DFT results

formula & space group & method & result \\
\hline
Zr3GeO8 & I-42m & r2SCAN+rVV10 & degree of elongation of the equilibrium particle shape 1; equilibrium crystal shape (ECS) flatness 1.1; largest {hkl} Wulff area fraction 33 %; weighted surface energy of the Wulff shape 1.78 J/m2; nanoparticle formation energy (size 5 nm) -3.186 eV per atom; sphericity (Wulff construction) 0.96 \\
CaNiIn2 & Cmcm & r2SCAN+rVV10 & degree of elongation of the equilibrium particle shape 1; equilibrium crystal shape (ECS) flatness 1.21; largest {hkl} Wulff area fraction 29 %; weighted surface energy of the Wulff shape 1.09 J/m2; nanoparticle formation energy (size 5 nm) -0.264 eV per atom; sphericity (Wulff construction) 0.94 \\
ZnBaO$_{2}$ & P3$_{1}$21 & DFT (r2SCAN) & degree of elongation of the equilibrium particle shape 1; equilibrium crystal shape (ECS) flatness 1.16; largest {hkl} Wulff area fraction 22 %; weighted surface energy of the Wulff shape 0.91 J/m2; nanoparticle formation energy (size 5 nm) -2.144 eV per atom; sphericity (Wulff construction) 0.97 \\
Cu$_{4}$Zr$_{3}$Ge$_{2}$ & P$\bar{6}$2m & DFT (r2SCAN) & degree of elongation of the equilibrium particle shape 1.11; equilibrium crystal shape (ECS) flatness 1; largest {hkl} Wulff area fraction 46 %; weighted surface energy of the Wulff shape 1.88 J/m2; nanoparticle formation energy (size 5 nm) -0.298 eV per atom; sphericity (Wulff construction) 0.96 \\
Y$_{4}$As$_{3}$S & I4/mmm & DFT (r2SCAN) & degree of elongation of the equilibrium particle shape 1.05; equilibrium crystal shape (ECS) flatness 1; weighted surface energy of the Wulff shape 0.725 J/m2; nanoparticle formation energy (size 5 nm) -1.809 eV per atom; sphericity (Wulff construction) 0.81 \\
Ir$_{2}$Zr$_{4}$N & Fd$\bar{3}$m & DFT (r2SCAN) & degree of elongation of the equilibrium particle shape 1; equilibrium crystal shape (ECS) flatness 1; weighted surface energy of the Wulff shape 2.142 J/m2; nanoparticle formation energy (size 5 nm) -0.922 eV per atom; sphericity (Wulff construction) 0.99 \\
CrMgO$_{4}$ & C2/m & DFT (r2SCAN) & degree of elongation of the equilibrium particle shape 1.404; equilibrium crystal shape (ECS) flatness 1.02; largest {hkl} Wulff area fraction 72 %; weighted surface energy of the Wulff shape 0.38 J/m2; nanoparticle formation energy (size 5 nm) -2.233 eV per atom; sphericity (Wulff construction) 0.79 \\
AlVO3 & R-3 & r2SCAN+rVV10 & degree of elongation of the equilibrium particle shape 1; equilibrium crystal shape (ECS) flatness 1.01; largest {hkl} Wulff area fraction 43 %; weighted surface energy of the Wulff shape 1.91 J/m2; nanoparticle formation energy (size 5 nm) -2.885 eV per atom; sphericity (Wulff construction) 0.95 \\
Fe$_{2}$Ca$_{4}$O$_{7}$ & Cmce & DFT (r2SCAN) & degree of elongation of the equilibrium particle shape 1.01; equilibrium crystal shape (ECS) flatness 1.01; largest {hkl} Wulff area fraction 30 %; weighted surface energy of the Wulff shape 0.962 J/m2; nanoparticle formation energy (size 5 nm) -2.522 eV per atom; sphericity (Wulff construction) 0.87 \\
Zr$_{4}$BN$_{2}$ & Cmcm & r2SCAN+rVV10 & degree of elongation of the equilibrium particle shape 1.03; equilibrium crystal shape (ECS) flatness 1.02; largest {hkl} Wulff area fraction 32 %; weighted surface energy of the Wulff shape 2.319 J/m2; nanoparticle formation energy (size 5 nm) -1.130 eV per atom; sphericity (Wulff construction) 0.94 \\
PdAg$_{6}$F$_{12}$ & R$\bar{3}$ & DFT (r2SCAN) & degree of elongation of the equilibrium particle shape 1; equilibrium crystal shape (ECS) flatness 1.07; largest {hkl} Wulff area fraction 35 %; weighted surface energy of the Wulff shape 0.30 J/m2; nanoparticle formation energy (size 5 nm) -1.309 eV per atom; sphericity (Wulff construction) 0.90 \\
Ca2In & P63/mmc & DFT (r2SCAN) & degree of elongation of the equilibrium particle shape 1; equilibrium crystal shape (ECS) flatness 1.14; largest {hkl} Wulff area fraction 22 %; weighted surface energy of the Wulff shape 0.665 J/m2; nanoparticle formation energy (size 5 nm) -0.280 eV per atom; sphericity (Wulff construction) 0.98 \\